Simulation summary

monoclinic Sr2Ca2Dy2NiAl2O11 (C2/m) by r2SCAN → ΔEf -3.19 eV atom⁻¹
rhombohedral TeSe2 (R-3m) by HSE06+D3, of the electrons alone, at long wavelengths → Δn 1.744, refractive index 4.127
rhombohedral Bi2SeS2 (R3m) by AMSET without the carriers' screening of phonons (r2SCAN's bands fitted to HSE06's, with spin-orbit coupling) → ratio of POP to total scattering rate for holes in the pristine crystal at T = 900 K 91 %, AMSET peak σS² along the most favorable axis divided by σS² along the least favorable axis at equal p-type doping and 900 K 1.3, p-type PF_max (AMSET, best axis, 900 K) 14.2 μW/(cm K²), p-type conductivity at p = 10¹⁹ cm⁻³ and 900 K (AMSET) 17 S/cm, AMSET carrier mobility at a p-type doping level of 10¹⁹ cm⁻³ and T = 900 K 8 cm²/(V s)
orthorhombic VRu (Pmma) by r2SCAN → root-mean-square band velocity at EF 3.05 10⁵ m/s
V5Ga2C3 (R-3m), (01-12) surface by r2SCAN → work function 4.27 eV
Ba3Zn7O10 (Pnnm) by r2SCAN → low-frequency dielectric constant 15.5
BaSnTeO6 (P312) by r2SCAN → shear modulus μ 41 GPa, Young's modulus 108 GPa
orthorhombic NaGdTaNbO7 (Imma) by r2SCAN → compression modulus 155 GPa
zinc-blende YN, temperature: 300 by HSE06 → κL along c at 300 K (HSE06, phonon BTE) 72.28 W/m·K
rhombohedral Lu2W3O12 (R-3c) by r2SCAN → net magnetic moment μ 0.00 Bohr magnetons per atom
orthorhombic TlCu3Sc2Te5 (Cmcm), temperature: 300 by Boltzmann equation in PET-MAD, on a structure that the potential relaxed and DFT didn't → mean phonon thermal conductivity κph at 300 K from the Peierls-Boltzmann equation with a learned interatomic potential 0.61 W/m·K, phonon thermal conductivity in the direction of highest conductivity at 300 K from Boltzmann transport calculations with an ML potential 0.86 W/m·K, lowest directional lattice thermal conductivity at 300 K from the Boltzmann transport equation with a machine-learning interatomic potential 0.45 W/m·K, ratio of maximum to minimum directional lattice thermal conductivity at 300 K from the Boltzmann transport equation with a machine learning interatomic potential 1.90, directionally averaged lattice thermal conductivity κL of the isotopically pure crystal at 300 K from the phonon BTE with an ML potential 0.61 W/m·K, MLIP-predicted mean relative line width of the phonon modes at 300 K from the Peierls-Boltzmann equation 7.67 %
Ba7O6 (I4/mmm) by optB86b-vdW → average volume per atom 22.9 Å³ per atom
tetragonal Hg2GeSe4 (0 0 1) (P-42m) by r2SCAN+rVV10 → ionization potential (IP) 5.70 eV
CuCdGe3As5 (P1) by r2SCAN+rVV10 → ΔEf -0.07 eV atom⁻¹
Ba3Mg4Cd2As6 (I4/mmm), carriers: both by HSE06 with spin-orbit coupling where it matters, over all directions → electron effective mass m* 0.35 mₑ
Sr3PbO4 (Fmm2) by HSE06 → calculated energy gap 3.38 eV